LAK on r2SCAN geometries run on a-GaZnO (Ga:Zn = 1:2), O atom (bonded to 2 Ga and 1 Zn; to 3 Ga and 1 Zn without the defect; 1.68 Å from the defect) at interstitial H (charge -1; as a hydroxyl; nearest metals Zn at 2.5 Å, Ga at 2.5 Å, Zn at 2.6 Å, Ga at 2.7 Å and Zn at 2.8 Å) (remark: such values missed their lab check; a learned potential made the glass; it may ionize in a larger cell; metals trap two of the electrons, and in HSE06 such forms are almost never as stable as charge +1) finished: oxygen-17 quadrupolar coupling C_Q = -2.97 MHz
HSE06 run on α-Al2O3, F incorporated on the O sublattice complexed with F incorporated on the O sublattice, charge +1, spin 1/2, about C2 symmetry, nucleus: O with 4 Al at 1.86 to 2.03 Å, 1.86 Å from the atom with the most spin, mean of 2 alike (remark: this charge is never the stable one) finished: Np↑ − Np↓ in the atom's PAW sphere = 0.018 electrons
LDA + Landauer transport run on substitutional Mn (Si site) at the (111) twin boundary of NiSi in the MnP structure, 0.88 solute atoms/nm² (remark: the same calculation in r2SCAN missed its lab check on pure metals' clean boundaries; the solute hardly binds there; the solute's site lies off the boundary plane; what a magnetic solute adds depends strongly on the functional; may not be converged) finished: spin-up RA product = 3.01 fΩ m², specific resistance of the spin-down channel = 3.00 fΩ m²
RPBE//rev-vdW-DF2 run on splitting of chemisorbed NH3 into adsorbed NH2 and a hydrogen adatom on Si-terminated Mo5Si3(110) finished: barrier height from the adsorbed reactant to the transition state = 0.99 eV, transition-state energy relative to the gas-phase reactant = 0.55 eV
LAK on r2SCAN geometries run on amorphous InGaZnO_x (In/Ga/Zn molar ratio 3/2/1), O atom (bonded to 1 In, 1 Ga and 1 Zn; 2.78 Å from the defect) at interstitial H (charge -1; as H on metal; nearest metals Zn at 1.7 Å, In at 1.8 Å, In at 2.6 Å, In at 3.3 Å and Ga at 3.7 Å) (remark: such values missed their lab check; a learned potential made the glass; usually not the lowest form at this charge) finished: oxygen-17 quadrupolar coupling C_Q = 4.14 MHz
r²SCAN run on N_O near the a-Al2O3/a-InGa3Zn2O8 interface, 1.8 Å deep in the a-Al2O3 layer measured from interface 1, bonded to 2 Al and 1 Ga (remark: one site in one model; the glass itself may hold the carrier; the same calculation in HSE06 missed its lab check) finished: Fermi level above the amorphous InGa3Zn2O8 VBM at which charge states +1 and 0 have equal formation energy = 0.86 eV
HSE06 on r2SCAN+rVV10 geometries run on 2H-MoS2 (P63/mmc) with Ta on 3.12% of the Mo sites (5.8×10²⁰ cm⁻³), bulk layered crystal, periodic array of neutral dopants, at the undoped r2SCAN+rVV10 lattice, no spin-orbit coupling (remark: this method missed its lab check) finished: optical effective mass m*_opt (undoped host, rigid bands, same hole concentration) = 0.790 m_e, unscreened plasma energy Ep for an equal density of holes in the frozen band structure of the undoped crystal = 1.00 eV
r2SCAN-D4/SMD//B3LYP-D4 with no outer waters and a literature proton hydration energy run on loss of H⁺ and H2O from [Cd(C4H5O6)(H2O)6]⁺ to give [Cd(C4H4O6)(H2O)5] in water, ligand, in any protonation state: L-tartrate (remark: the same calculation in ωB97M-V/SMD missed its lab check; the method's mean absolute error on like measurements is 4.0 log units) finished: dissociation constant (pKa, 25 °C) = 0.6
r2SCAN-D4/SMD//B3LYP-D4 with no outer waters run on [Hf(OH)6]²⁻(aq) + C6H5NO2(aq) ⇌ [Hf(C6H4NO2)(OH)5]²⁻(aq) + H2O, ligand, in any protonation state: picolinate (remark: not checked against measurements, and ωB97M-V/SMD's mean absolute error on binding constants is 9.3 log units) finished: log Keq at 25 °C = 6.0
LDA run on MoSSe bilayer (SeMoS/SMoSe from the bottom) with AbA AbA registry, vertical pressure Pz = 2 GPa, site labels in bottom-up order, uppercase anions (remark: not checked against measurements) finished: total energy (enthalpy under pressure) referenced to AbA BcB stacking = 156.59 meV per unit cell, distance from the top atomic plane of the lower layer to the bottom atomic plane of the upper layer = 3.360 Å
RPBE//rev-vdW-DF2 run on Al(CH3)2 adsorbed on (110)-oriented, Al/Ir-terminated IrAl after prior adsorption of 9.8 F atoms per nm², supercell area of 1.02 nm² (remark: the same calculation in rev-vdW-DF2 missed its lab check on clean surfaces; the surface itself rearranges; an adsorbed state may be short-lived; the layer has a lower arrangement that the search missed; the search may have missed a lower arrangement of the layer; may include a further rebuilding of the surface) finished: formation energy w.r.t. Al(s) + CH4(g) + H2(g) = -0.96 eV
HSE06 on r2SCAN geometries run on amorphous In2O3, In atom (bonded to 6 O at 2.11 to 2.29 Å), defect-free, quenched sample 5 (remark: such values missed their lab check, which had only other elements; a learned potential made the glass) finished: ¹¹⁵In quadrupolar coupling constant C_Q = 145 MHz